## Ge2ZrSnO6 (Pm)
PBEsol results
mean electron effective mass: 1.41 electron masses

## LuAu2 (P6/mmm)
r2SCAN+D4 results
volume: 20.3 Å³ per atom

## α-TiAu, ε_biax = -1.5% in the (110) plane
r2SCAN results
lattice constant a: 3.319 Å
lattice constant c: 5.999 Å
density: 12.31 g/cm³
mean distance to the nearest neighbour: 2.683 Å
shortest distance from Ti to its first shell of neighbours: 2.683 Å
longest distance from Ti to its first shell of neighbours: 3.319 Å
expt.: unstrained TiAu (TiCu type (B11), P4/nmm): a = 3.33 Å (room-temperature phase)

## Al5N3P2 (I4/mmm)
PBEsol results
formation energy: -0.48 eV per atom

## La5ZnPb3 (P6_3/mcm), ε_biax = -1.6% in the (0001) plane
r2SCAN results
density of states within about 0.4 eV of the Fermi level: 1.022 states/eV per atom
energy relative to the unstrained cell: 6.029 meV/atom
mean in-plane stress, positive in tension: -1.835 GPa

## Rh4CuAl3 (R-3m)
r2SCAN results
volume: 13.1 Å³ per atom

## CdHg3Zn4S8 (P3m1)
PBEsol results
lowest optical phonon at the zone centre (negative if imaginary): 17.96 cm⁻¹

## NdBiSbO4Cl (I4/mmm)
PBEsol+SOC results
net magnetic moment: 0.36 μB per atom